Computed values

Rh$_7$Pt [Fm-3m, cubic], point defect $\mathrm{Pd_{Pt}}$, 1 in 4 by r2SCAN → substitution energy 0.45 eV
SrWO$_4$ [C2/c, monoclinic], point defect $\mathrm{Ca_{Sr}}$, 1 in 4 by HSE06 → calculated widest gap near the Fermi level 5.852 eV, calculated gap between filled and empty levels 5.852 eV